First-principles data

Task: estimate the LAK ΔSCF on r2SCAN geometries result for a Zn atom (with a share of the trapped electrons; neighbours O at 1.99, 2.01 and 2.11 Å; nearest metal Zn at 2.53 Å; 1.3 Å from the defect) at an O vacancy (charge 0; the missing O was bonded to 1 Ga and 2 Zn; nearest metals Zn at 1.3 Å, Ga at 1.6 Å, Zn at 1.7 Å, Zn at 3.4 Å and Ga at 3.5 Å) in amorphous Ga-Zn oxide (Ga:Zn = 1:2) (remark: not checked against measurements; a learned potential made the glass).
Answer: core-electron binding energy shift ΔCEBE of Zn 2p from the Zn mean in the defect-free film 0.15 eV

Task: estimate the LAK ΔSCF on r2SCAN geometries result for a Zn atom (with a share of the trapped electrons; neighbours O at 1.97, 2.00 and 2.01 Å; nearest metal In at 2.65 Å; 2.88 Å from the defect) at an O vacancy holding one H (charge -1; as H on metal; the missing O was bonded to 1 Ga and 3 Zn; nearest metals Ga at 1.8 Å, Zn at 1.9 Å, Zn at 2.5 Å, Zn at 2.9 Å and Zn at 3.3 Å) in amorphous indium gallium zinc oxide with an atomic ratio of In:Ga:Zn = 2:1:3 (remark: not checked against measurements; a learned potential made the glass; it may ionize in a larger cell; metals trap two of the electrons, and in HSE06 such forms are almost never as stable as charge +1; without the cell's charged background, about 0.2 eV higher per unit of positive charge).
Answer: core-electron binding energy shift ΔCEBE of Zn 2p from the Zn mean in the defect-free film -0.52 eV

Q: What does r2SCAN ΔSCF give for the H_i–H_i complex in zinc-blende ZnSe [#216] (charge 0, atom: Zn with 4 Se at 2.44 to 2.46 Å, 4.6 Å from the defect) (remark: such values missed their lab check, which had only other elements)?
A: The Zn 2p core-level shift relative to the perfect crystal is -0.02 eV, the initial-state contribution to the Zn 2p core-level shift relative to the perfect crystal is -0.02 eV and the screening contribution to the Zn 2p binding-energy shift with respect to the pristine crystal is 0.00 eV.

Task: estimate the LAK ΔSCF on r2SCAN geometries result for a Zn atom (neighbours O at 1.87, 1.91 and 2.03 Å; nearest metal Zn at 3.13 Å; 2.4 Å from the defect) at interstitial H (charge +1; as a hydroxyl; nearest metals Zn at 2.4 Å, In at 2.6 Å, Zn at 2.8 Å, Ga at 3.2 Å and Ga at 3.4 Å) in amorphous indium gallium zinc oxide with an atomic ratio of In:Ga:Zn = 3:2:1 (remark: not checked against measurements; a learned potential made the glass; without the cell's charged background, about 0.2 eV higher per unit of positive charge).
Answer: core-electron binding energy shift ΔCEBE of Zn 2p from the Zn mean in the defect-free film 0.66 eV

Q: What does LAK ΔSCF on r2SCAN geometries give for the nearest metal to an H on metal at an O vacancy holding one H (charge -1; with two electrons trapped on metals) in amorphous indium gallium zinc oxide with an atomic ratio of In:Ga:Zn = 1:4:1 (remark: not checked against measurements; a learned potential made the glass; without the cell's charged background, about 0.2 eV higher per unit of positive charge; some sites may ionize in a larger cell; some sites include a lasting rearrangement of the glass; most sites are probably less stable than at charge +1)?
A: The ΔE_B(Zn 2p) relative to the Zn average in the defect-free film (minimum of 6 Zn sites) is -0.65 eV, the Zn 2p BE shift vs. the defect-free film's Zn mean (highest of 6 sites occupied by Zn) is 0.55 eV, the ΔBE(Zn 2p) vs. the defect-free film's Zn mean, avg. of the 3 sites bonded to 3 O + 1 H is 0.07 eV and the ΔBE(Zn 2p) vs. the defect-free film's Zn mean, avg. of the 3 sites bonded to 4 O + 1 H is -0.08 eV.

Q: What does r2SCAN ΔSCF give for a Zn atom (neighbours O at 1.95, 1.98 and 2.12 Å; H at 1.57 Å; nearest metal Zn at 2.58 Å; 1.57 Å from the defect) at interstitial H (charge -1; as H on metal; nearest metals Zn at 1.6 Å, Zn at 1.8 Å, Zn at 2.6 Å, Ga at 2.9 Å and Ga at 3.4 Å) in amorphous indium gallium zinc oxide with an atomic ratio of In:Ga:Zn = 1:3:6 (remark: not checked against measurements; a learned potential made the glass; usually not the lowest form at this charge; includes a lasting rearrangement of the glass; without the cell's charged background, about 0.2 eV higher per unit of positive charge)?
A: The core-electron binding energy shift ΔCEBE of Zn 2p from the Zn mean in the defect-free film is 0.31 eV.

Task: estimate the r2SCAN ΔSCF result for Al on Zn's site next to a vacancy of S in zinc-blende ZnS [F-43m] (charge -1, atom: Zn with 3 S at 2.44 to 2.95 Å and 1 Al at 2.49 Å, 1.7 Å from the defect) (remark: such values missed their lab check, which had only other elements).
Answer: Zn 2p core-level shift relative to the perfect crystal -0.72 eV, initial-state contribution to the Zn 2p core-level shift relative to the perfect crystal -0.51 eV and screening contribution to the Zn 2p binding-energy shift with respect to the pristine crystal -0.21 eV

Task: estimate the r2SCAN ΔSCF result for a Zn atom (with a share of the trapped electrons; neighbours O at 2.03, 2.09 and 2.11 Å; nearest metal Zn at 2.42 Å; 4.84 Å from the defect) at an O vacancy holding one H (charge -1; as H on metal; the missing O was bonded to 3 In and 2 Zn; nearest metals In at 1.8 Å, Zn at 2.1 Å, In at 2.3 Å, In at 2.8 Å and Zn at 2.9 Å) in amorphous In-Zn oxide (In:Zn = 1:2) (remark: not checked against measurements; a learned potential made the glass; it may ionize in a larger cell; metals trap two of the electrons, and in HSE06 such forms are almost never as stable as charge +1; without the cell's charged background, about 0.2 eV higher per unit of positive charge).
Answer: core-electron binding energy shift ΔCEBE of Zn 2p from the Zn mean in the defect-free film 0.08 eV